Simulation summary

Task: estimate the r2SCAN result for the (110) tetragonal VCu$_2$ surface [I4/mmm] (film 8.8 angstroms in thickness).
Answer: work function 4.34 eV